First-principles data

[r2SCAN] β-Ga₂O₃, nearest-neighbor V_Ga–N_O pair, 4 O around the Ga site (mean 1.84 Å) and 3 Ga around the O site (mean 1.87 Å), M = 1 μ_B for charge -1, 0 μ_B for charge -2, charge -2 in its metastable form (remark: one charge is never the lowest (negative U); a lower electronic state was found; the host also self-traps holes; such values missed their lab check): FWHM at 0 K of the luminescence from hole capture by a centre of charge -2 = 0.48 eV
[DD-r2SCAN] monoclinic HfO2 (P21/c), La on Hf's site next to interstitial Cu, net spin 1 μB at charge -1 and 0 μB at charge -2 (remark: one charge is never the lowest (negative U); the host also self-traps holes; such values missed their lab check): FWHM at 0 K of the luminescence from hole capture by a centre of charge -2 = 0.51 eV
[HISS] hexagonal La2O3 (P-3m1), vanadium (V, which isn't a vacancy) on La's site, net spin 1 μB at charge +1 and 2 μB at charge 0 (remark: such values missed their lab check): luminescence band width at 0 K for capture of an electron by the defect with charge +1 = 0.63 eV
[DD-r2SCAN] C-type Y₂O₃, point defect Zn_Y, yttrium site having 6 oxygen neighbours, mean distance 2.28 Å, excess of spin-up over spin-down worth 2 μB at charge +1 and 1 μB at charge 0 (remark: the same atoms are lower as another defect; such values missed their lab check): luminescence band width at 0 K for capture of an electron by the defect with charge +1 = 0.55 eV
[DD-r2SCAN] GaSb-I, point defect V_Ga, spin magnetic moments of 2 and 1 μB in charge states -1 and -2, respectively (remark: the spin is unsure; depends on the cell's size; such values missed their lab check): luminescence band width at 0 K for capture of an electron by the defect with charge -1 = 0.07 eV, FWHM at 0 K of the luminescence from hole capture by a centre of charge -2 = 0.05 eV
[HSE06] quartz (SiO₂) (P3₂21), nearest-neighbor F_O–C_Si pair, M_tot = 0 μ_B at q = +1, M_tot = 1 μ_B at q = 0, metastable state at q = +1 (remark: it has rearranged away from the named sites; such values missed their lab check): luminescence band width at 0 K for capture of an electron by the defect with charge +1 = 0.61 eV, FWHM at 0 K of the luminescence from hole capture by a centre of charge 0 = 0.98 eV
[DD-r2SCAN] wurtzite AlN (P63mc), Ga on Al's site next to a vacancy of N, net spin 1 μB at charge +2 and 0 μB at charge +1 (remark: such values missed their lab check): luminescence band width at 0 K for capture of an electron by the defect with charge +2 = 0.53 eV
[r2SCAN] diamond cubic Si (Fd3̄m), nearest-neighbor Cᵢ–Pt_Si pair, M_tot = 1 μ_B at q = +1, M_tot = 0 μ_B at q = 0, metastable state at q = 0 (remark: the same atoms are lower as another defect; a lower electronic state was found; such values missed their lab check): luminescence band width at 0 K for capture of an electron by the defect with charge +1 = 0.09 eV, FWHM at 0 K of the luminescence from hole capture by a centre of charge 0 = 0.10 eV
[HSE06] monoclinic ZrO2 (P21/c), Nb on Zr's site, net spin 0 μB at charge +1 and 1 μB at charge 0 (remark: the host also self-traps holes; such values missed their lab check): FWHM at 0 K of the luminescence from hole capture by a centre of charge 0 = 0.57 eV
[HSE06] sapphire (Al2O3), Bi dopant on an Al site, net spin 0 μB at charge 0 and 1 μB at charge -1 (remark: such values missed their lab check): FWHM at 0 K of the luminescence from hole capture by a centre of charge -1 = 0.62 eV
[HISS] 4H-SiC (P6₃mc), nearest-neighbor Ti_Si–Mg_Si pair, both on k sites of Si, spin moment 2 μB in charge state 0 and 1 μB in charge state -1 (remark: the spin is unsure; such values missed their lab check): luminescence band width at 0 K for capture of an electron by the defect with charge 0 = 0.44 eV
[HSE06] zinc-blende GaAs (F-43m), Be on Ga's site next to a vacancy of Ga, net spin 2 μB at charge -2 and 1 μB at charge -3 (remark: the pair isn't bound at some charges; such values missed their lab check): luminescence band width at 0 K for capture of an electron by the defect with charge -2 = 0.14 eV, FWHM at 0 K of the luminescence from hole capture by a centre of charge -3 = 0.08 eV
[HISS] bixbyite In2O3 (Ia-3), Re on In's site, on the In site with 6 O neighbours at a mean 2.18 Å, net spin 2 μB at charge +2 and 3 μB at charge +1, in a metastable form at charge +2 (remark: the host also self-traps holes; such values missed their lab check): FWHM at 0 K of the luminescence from hole capture by a centre of charge +1 = 0.52 eV
[HSE06] HfZrO4 (Pc), W on Hf's site next to interstitial H, net spin 0 μB at charge +3 and 1 μB at charge +2 (remark: the pair isn't bound at some charges; such values missed their lab check): luminescence band width at 0 K for capture of an electron by the defect with charge +3 = 0.51 eV
[HISS] wurtzite GaN, nearest-neighbor Mg_Ga–Cd_Ga pair, spin magnetic moments of 2 and 1 μB in charge states 0 and -1, respectively (remark: such values missed their lab check): luminescence band width at 0 K for capture of an electron by the defect with charge 0 = 0.42 eV
[HSE06] beta-Si₃N₄ (P6₃/m), nearest-neighbor P_Si–P_Si pair, M_tot = 1 μ_B at q = +1, M_tot = 0 μ_B at q = 0, metastable state at q = +1 (remark: it has rearranged away from the named sites; one charge is never the lowest (negative U); such values missed their lab check): luminescence band width at 0 K for capture of an electron by the defect with charge +1 = 0.72 eV